Simulation summary

HISS predicts that Na2MoO2Te2 (C2/c) (remark: without LO-TO splitting) has a highest optical phonon frequency at Γ of 966 cm⁻¹.